First-principles data

As4Ga2SiZn (No. 121)
functional: r2SCAN meta-GGA
calculated least direct gap: 1.28 eV

HoScOs4 intermetallic (No. 186)
functional: r2SCAN meta-GGA
shear modulus: 55 GPa
Young's modulus: 153 GPa

NaIrSi (sodium iridium silicide) (No. 129)
functional: r2SCAN meta-GGA
shear modulus: 41 GPa
Young's modulus: 102 GPa

Al12AsIO24Sr8 (No. 215)
functional: r2SCAN meta-GGA
shear modulus: 37 GPa
Young's modulus: 96 GPa

Mg4MnO5 (I4/m)
functional: r2SCAN+rVV10
density-of-states mass of the electrons: 0.36 mₑ
density-of-states mass of the holes: 13.04 mₑ
electrons' least distance to the next band, among the states near their edge: 0.64 eV
electron mass in the lightest direction: 0.36 mₑ
electron mass in the heaviest direction: 0.37 mₑ
distance from the electrons' edge to the other spin's: 0.00 eV

CaN6 (No. 70)
functional: HSE06 hybrid DFT
calculated band gap: 4.77 eV

Ru2TiSi (Fm-3m)
functional: r2SCAN+rVV10
net moment: 0.00 μB per atom

Co3Ir2Zn2Ga4 (P-3m1)
functional: DFT (PBEsol)
volume: 13.3 Å³ per atom